Simulation summary

| Formula | Case | Method | Remark | Mean length of the stretching bonds [Å] |
|---|---|---|---|---|
| bare Ir(111) | band of the antisymmetric C-H stretch of CH2 bonded to C and Ir (one mode per cell) at the reacting site after the step ZnEt2 → ZnEt* + Et*, 1.0 nm² cell | DFT (PBEsol) | the product may have lower forms | 1.105 |